Calculated properties

1. the reaction AlH3* + CuCl* → AlH3Cl* + Cu* on Al/Cu-terminated η2-CuAl(001) (axes b < c < a): harmonic transition-state theory on optB88-vdW//rev-vdW-DF2 (remark: the same calculation in rev-vdW-DF2 missed its lab check on barriers; a lower path, on which other bonds change too, may exist) log10 of the forward rate constant in s⁻¹ (200 °C, per site at unit coverages) 3.6, log10 of the forward rate constant in s⁻¹ (300 °C, per site at unit coverages) 5.1, log10 of the forward rate constant in s⁻¹ (400 °C, per site at unit coverages) 6.2, log10 of the backward rate constant in s⁻¹ (300 °C, per site at unit coverages) 5.9
2. dissociation of adsorbed SiH2I2 into adsorbed SiH2I and I on PF3-precovered Ni/Si-terminated NiSi(111) (2.6 PF3/nm²), surface cell area 1.16 nm²: harmonic transition-state theory on r²SCAN+rVV10//rev-vdW-DF2 (remark: the same calculation in rev-vdW-DF2 missed its lab check on clean surfaces' barriers; the layer rearranges into a higher form than its reference, and a lower one may exist; any barrier to entering the layer is left out) log10 of the reaction probability per collision from the gas (300 °C, if the layer doesn't block it) -5.2
3. cubic Cu in Fm-3m, randomly distributed substitutional F on Cu sites, c = 2.9/100 per lattice site: DFT (PBEsol) (remark: many defects may have changed form on relaxing) density 9.09 g/cm³, volume change from the perfect crystal with as many sites (uncertain by 0.5 points or more) 0.5 %
4. Al(CH3)3F* → Al(CH3)2F* + CH3* on Mo(321): rev-vdW-DF2 (remark: this method missed its lab check; a bond is so stretched that an adsorbate may be little more than its pieces) activation barrier from the adsorbed reactant 0.03 eV
5. the reaction Ni(dmap)2* → Ni(CH3N(CH3)CH2C(CH3)O)(dmap)* + H* on Al/Ni-terminated NiAl(110) precovered with 1.8 dmap per nm², 1.64 nm² cell, dmap: 1-dimethylamino-2-propoxide: r²SCAN+rVV10//rev-vdW-DF2 (remark: the same calculation in rev-vdW-DF2 missed its lab check on clean surfaces' barriers; the barrier may be too high, as the path starts above the reactants' lowest state; the layer rearranges into a higher form than its reference, and a lower one may exist; the search may have missed a lower arrangement of the layer; it binds differently on the clean surface) energy of the transition state less that on the clean surface, both relative to the gas 2.00 eV
6. interstitial H near the interface of SiO2 on the polar faces of Al0.25Ga0.75N, 2.6 Å into the Al0.25Ga0.75N from interface 2, the N face, (000-1), of Al0.25Ga0.75N against SiO2, bonded to 1 N at charge +1, bonded to 3 Al at charge -1, Fermi level at the VBM of Al0.25Ga0.75N, against H2 molecules: HSE06 hybrid DFT (remark: one site in one model; its depth differs with its charge; not checked against measurements) formation energy (charge -1) 4.60 eV
7. cubic GaSb in F-43m, Zn interstitial at the Sb-core 30° Shockley partial dislocation, Burgers vector 1/6⟨112⟩, line along ⟨110⟩, glide plane (111), core structure: glide set, with its core atoms paired along the line, one defect per 17.3 Å of line: r2SCAN meta-GGA (remark: this method missed its lab check in Si) binding energy to the dislocation (positive if they attract, Fermi level 0.09 eV above the valence band) 1.11 eV, binding energy to the dislocation (positive if they attract, Fermi level 0.36 eV above the valence band) 1.11 eV
8. the aqueous cleavage of the Si-O bond of Si(OSiH3)2(OH)-OSiH3 (a cluster model of SiO2) by HF, 3 further explicit waters, etchant at 1 mol/L, associative path: ωB97M-V/C-PCM//B3LYP-D4 (remark: this method missed its lab check) Gibbs energy of the reactant complex relative to the separated reactants (25 °C) 25.1 kJ/mol
9. a-In2O3, reaction In-O + HBr → In-Br + H-O of one molecule with one In-O bond, lowest value found among bonds of this type: rev-vdW-DF2 on r²SCAN+rVV10 geometries (remark: the same calculation in r2SCAN+rVV10 missed its lab check on reaction energies; a learned potential made the glass; the search is unsure in glasses with a metal; the attacked bond doesn't fully break) reaction energy (from the free gas and the empty glass, negative if favourable) 0.12 eV
10. interstitial O near the interface of amorphous HfO2 on monolayer WS2, 0.1 Å into the monolayer WS2 from interface 1, bonded to 1 S at charge 0, bonded to 1 H + 1 Hf at charge -2, Fermi level at the VBM of monolayer WS2, against O2 molecules: r²SCAN+rVV10 (remark: one site in one model; the defect moves or rebonds away from this site; not checked against measurements) formation energy (charge -2) 0.65 eV
11. monoclinic HfO2 in P21/c, interstitial H next to interstitial O, net spin 1 μB at charge +2 and 0 μB at charge +1, in a metastable form at charge +1: r2SCAN meta-GGA (remark: the pair isn't bound at some charges; one charge is only metastable; such energies were too low in their lab check) vertical emission energy if radiative (electron capture at charge +2) 2.86 eV
12. the gas-phase dissociation MgCp(NHtBu)⁻ → Mg(NHtBu) + Cp⁻: ωB97M-V//ωB97X-D3(BJ) (remark: not checked against measurements; the ion is at best metastable) dissociation energy at 0 K 1.74 eV
13. HfS2 (P-3m1) with N on 2.08% of the S sites (6.2×10²⁰ cm⁻³), bulk layered crystal, periodic array of neutral dopants, at the undoped r2SCAN+rVV10 lattice, no spin-orbit coupling: r²SCAN on r²SCAN+rVV10 geometries (remark: not checked against measurements) number of free holes per dopant 1
14. α-cristobalite SiO2(101) with 4.9 single silanols per nm², band of the bend of OH bonded to Si (mixed with the motion of the slab's own bonds; Si-O stretch of OH bonded to Si; the lower in wavenumber of 2 such; 2 modes per cell) at the reacting site before the step O-HfCl3* + O → O-HfOCl2* + Cl (earlier: HfCl4 binds at O-H and loses Cl as HCl), 1.6 nm² cell: DFT (PBEsol) (remark: not checked against measurements; less sure, as it couples to atoms that were held) infrared intensity (per cell, field normal to the surface) 72 km/mol
15. bare CoSi2(111), ending in a Si-Co-Si trilayer, ordered monolayer of the phosphonic acid C8H19O3P (R-PO(OH)2 → RPO3H* + ½ H2, R = octyl), 3.28 molecules per nm², 2 per cell: rev-vdW-DF2 (remark: this kind of calculation missed its lab check; includes a rearrangement of the surface) monolayer thickness (from the uncoated surface's top atom to the molecules', not counting H) 8.9 Å
16. monoclinic ZrO2 in P21/c, Cl on O's site next to Y on Zr's site, charge +1, spin 1/2, on the O site with 3 Zr at a mean 2.09 Å, about C1 symmetry, nucleus: Zr with 6 O at 2.02 to 2.30 Å and 1 Cl at 2.47 Å, 2.3 Å from the atom with the most spin: PBEsol on HSE06 geometries (remark: this charge is never the stable one; the isotropic part is numerically unsure by about 3 MHz; the isotropic part lacks core polarization) isotropic ⁹¹Zr hyperfine coupling a 5.51 MHz